Calculations on MgScCu4 in F-43m (+2% uniaxial strain along [111]) with HSE06 yield a lowest Γ-point phonon frequency excluding acoustic modes (imaginary reported as negative) of 104.0 1/cm.
Calculations on B-type scandium sesquioxide in C2/m ([001] axis strained uniaxially by +0.75%) with r2SCAN yield a lowest Γ-point phonon frequency excluding acoustic modes (imaginary reported as negative) of 118.7 1/cm, an average ε_∞ of 4.630 and an orientationally averaged refractive index in the long-wavelength limit of 2.152. Measurements on unstrained Sc2O3 (Ia-3) find an electronic permittivity of 4 (square of refractive index). Measurements on unstrained Sc2O3 (phase not stated) find a refractive index of 1.994 (at 589 nm, only one index listed).
With PET-MAD-S 1.6 (machine-learned potential), we obtain for Zr2AgAuZn2 in P-6m2 (at 2.5 GPa) a lowest Γ-point phonon frequency excluding acoustic modes (imaginary reported as negative) of 75.40 1/cm.
With r2SCAN, we obtain for elemental silicon (Si) in Ia-3 (P = 8 GPa) (remark: doubtful: differences from other cells or methods may come from unequal k-meshes, smearings or other settings) a lowest Γ-point phonon frequency excluding acoustic modes (imaginary reported as negative) of 166.5 1/cm.